DFT (LDA) gives RbLi3Ga4H4 (space group Pm) (remark: doubtful: it includes the strain energy of another functional's geometry) a formation energy of -0.22 eV/atom.
SCAN gives TiAgCuAl (space group F-43m) a formation energy of -0.24 eV/atom.
optPBE-vdW predicts that Be2Zn3SSe4 (space group I-4m2) has a formation energy of -0.80 eV/atom.
DFT (LDA) predicts that InHfZr4N4 (space group Cm) (remark: doubtful: it includes the strain energy of another functional's geometry) has a formation energy of -1.32 eV/atom.
r2SCAN-L gives Fe6AlSi (space group P4/mmm) a formation energy of -0.21 eV/atom.
DFT-PBEsol gives TaRu4Au (space group F-43m) a formation energy of 0.23 eV/atom.
DFT (LDA) gives CaCoRuGe2 (space group I-4m2) (remark: doubtful: it includes the strain energy of another functional's geometry) a formation energy of -0.53 eV/atom.
PET-OMat-S (machine-learned potential) predicts that CoPt6Ni5 (space group Immm) has a formation energy of -0.10 eV/atom.
DFT (LDA) gives CsScCdF6 (space group P312) a formation energy of -3.51 eV/atom.
DFT-PBEsol gives Au2CuIn (space group I4/mmm) a formation energy of -0.10 eV/atom.
DFT (r2SCAN) gives MgAgCl3 (space group P2_1/m) a formation energy of -1.51 eV/atom.
PET-OMAD-S (machine-learned potential) predicts that Sr2Mg2SiGe (space group Ima2) has a formation energy of -0.50 eV/atom.
SCAN+rVV10 gives zincblende CdSe (space group F-43m) a formation energy of -0.67 eV/atom. Experimentally, CdSe (P63mc) has a formation enthalpy of -136 kJ/mol.
PET-OMAD-S (machine-learned potential) gives Sc2RhCu (space group Fm-3m) a formation energy of -0.64 eV/atom.
DFT-PBEsol predicts that Rh2CuAl (space group P2/m) has a formation energy of -0.38 eV/atom.
BEEF-vdW gives HfTiNi2Cu2In2 (space group I-4) a formation energy of -0.15 eV/atom.